{"compound": "CaSb3", "space_group": "C2/m", "method": "r²SCAN+rVV10", "mean atoms-in-molecules (AIM) basin volume for Ca [Å^3]": 15.6, "mean atoms-in-molecules (AIM) basin volume for Sb [Å^3]": 34.6}